First-principles data

According to r2SCAN-D4//ωB97X-D3(BJ), the ligand-exchange pathway from CuI + Si2H6 to CuH + SiH3SiH2I in the gas phase (remark: not checked against measurements) has a reaction enthalpy at 298 K of 74.6 kJ/mol.